When TiBr₂I₂ (Cmmm, orthorhombic) is calculated with r2SCAN+D3(BJ) (remark: doubtful), the effective mass of electrons is 0.59 m0.
We ran SCAN+rVV10 on PbMgPF (P4/nmm, tetragonal) and found that its effective mass of electrons is 0.60 m0.
When ordered Zr₀.₅Ti₀.₅O₂ (C2/m, monoclinic) is calculated with PBEsol, the effective mass of electrons is 0.81 m0.
When AlAgMo₂O₈ (P-3m1, trigonal) (lattice fixed to that of ScAgMo₂O₈) is calculated with HSE06, the effective mass of electrons is 2.23 m0.
We ran optB88-vdW on Ga2STe2 (Imm2) (-1.5% biaxial strain in the (100) plane) and found that its effective mass of electrons is 0.15 m0.
We ran r2SCAN on Li2Ba2AsBi (Amm2) and found that its effective mass of electrons is 0.38 m0.
We ran PBEsol on Ge₃AsO₄F₃ (R3, rhombohedral) (external pressure of 8 GPa) and found that its effective mass of electrons is 0.74 m0.
When C₂As₂F₁₂N₂Te₄ (P2₁/c, monoclinic) (external pressure of 0.5 GPa) is calculated with MS0 (remark: doubtful), the effective mass of electrons is 3.10 m0.
When C2CdN2Se2 (P21/c) is calculated with vdW-DF3-opt2, the effective mass of electrons is 0.84 m0.
We ran WC on Cu₂SiSe₃ (Cmc2₁, orthorhombic) and found that its effective mass of electrons is 0.10 m0.
We ran PBEsol+D3(BJ) on SnO2 (Ama2) and found that its effective mass of electrons is 0.46 m0. When SnO2 (P42/mnm) is measured, the electron mass is 0.3 m_e (density-of-states).
We ran r2SCAN on Mg3As2 (C2/m) and found that its effective mass of electrons is 0.33 m0.
When Cd₃ZnSTe₃ (R3m, rhombohedral) is calculated with PBEsol (remark: doubtful: the gap is so narrow that the bands may be inverted), the effective mass of electrons is 0.06 m0.
We ran r2SCAN on YGeTaO₆ (P-31m, trigonal) and found that its effective mass of electrons is 2.05 m0.
When BaClI (C2/m, monoclinic) is calculated with rev-vdW-DF2 (remark: doubtful), the effective mass of electrons is 0.95 m0.
We ran HLE16 on K₂LiAgPbO₄ (Cm, monoclinic) and found that its effective mass of electrons is 0.65 m0.
We ran r2SCAN+rVV10 on GaB₂N₂As (Fmm2, orthorhombic) and found that its effective mass of electrons is 0.35 m0.
When Ca₃YNP₂ (Immm, orthorhombic) is calculated with PBEsol, the effective mass of electrons is 0.24 m0.
We ran mBJ on CdZn₄S₂Se₃ (R3m, rhombohedral) and found that its effective mass of electrons is 0.22 m0.
When a nanosheet of gadolinium triiodide (GdI₃) is calculated with HSE06, the effective mass of electrons is 0.61 m0.
We ran r2SCAN on SrMg₄O₅ (C2/m, monoclinic) (biaxial ε∥ = +4.5%, (001) plane) and found that its effective mass of electrons is 0.34 m0.
We ran LDA on Y2SSe2 (R3m) and found that its effective mass of electrons is 0.59 m0.
We ran r2SCAN on CsRb2MnO4 (I-42m) and found that its effective mass of electrons is 2.34 m0.
When copper(I) dicyanamide (CuC₂N₃) (Cmcm, orthorhombic) ([001]–[100] shear strain: +3.6%) is calculated with mTASK, the effective mass of electrons is 0.39 m0.